DFT-HSE06 gives an O vacancy with 2 N in place of 2 O beside it near the interface of Al2O3 on GaN(0001) (depth 0.8 Å in a-Al2O3 from interface 1 with the Ga face (0001) of GaN) (remark: one site in one model; a lower structure may be missing; the defect moves or rebonds away from this site; includes a wider rearrangement of the stack; not checked against measurements) a ΔE_pass vs. N2 and O2 molecules, Fermi level at the GaN midgap (exothermic < 0) of 6.60 eV.
DFT-r2SCAN predicts that an O vacancy with 2 of its neighboring O swapped for 2 N, near the a-Al2O3/a-InGa3Zn2O8 interface (0.3 angstroms inside the InGa3Zn2O8 (amorphous) from interface 1) (remark: one site in one model; includes a wider rearrangement of the stack; a lower structure may be missing; involves a charge at which two N have bonded as N2 or its anion; the defect moves or rebonds away from this site; an unsure charge correction; not checked against measurements) has a defect passivation energy versus isolated N2 and O2 molecules, negative if exothermic, EF at mid-gap of amorphous InGa3Zn2O8 of 7.46 eV.
DFT-HSE06 predicts that V_O with 2 N substituted for 2 adjacent O near the amorphous SiO2/amorphous InGaZnO4 interface (model 2) (3.2 angstroms inside the InGaZnO4 (amorphous) from interface 1) (remark: one site in one model; a nearby site is lower; a lower state of another sort isn't counted; a lower structure may be missing; involves a charge at which two N have bonded as N2 or its anion; the defect moves or rebonds away from this site; an unsure charge correction; not checked against measurements) has a defect passivation energy versus isolated N2 and O2 molecules, negative if exothermic, EF at mid-gap of amorphous InGaZnO4 of -0.80 eV.